Calculated properties

- B4 MgO: PBEsol CBM effective mass 0.34 mₑ